Calculated properties

trigonal Ni2Sn3 (#164) by r2SCAN => density ρ 8.324 g/cm^3, mean NN distance 2.636 Å, unit-cell edge length a 4.263 Å, c 6.002 Å, d_avg (Sn site to first-shell neighbours) 2.925 Å